Calculated properties

Ba2LaTaO6 (space group C2/m) by r2SCAN -> volume per atom 16.2 Å^3/atom